Task: estimate the r²SCAN ΔSCF on r²SCAN+rVV10 geometries result for a surface Hf atom (bonded to 6 O, and to S of the adsorbate; 2.0 Å below the adsorbate-free surface's top heavy atom) beside intact adsorbed EtSH on hydroxylated (-111) facet of m-HfO2 bearing 2.3 terminal and 2.3 bridging OH groups plus 2.3 adsorbed H2O per nm² (surface coverage 0.76 nm⁻²) (remark: its lab check passed, but had no case like this; less sure for a transition metal in a compound).
Answer: core-level Hf 4f7/2 binding-energy shift (relative to the substrate's own line) 0.19 eV, initial-state part of the Hf 4f7/2 shift (relative to the substrate's own line) 0.16 eV and final-state (screening) part of the Hf 4f7/2 shift (relative to the substrate's own line) 0.03 eV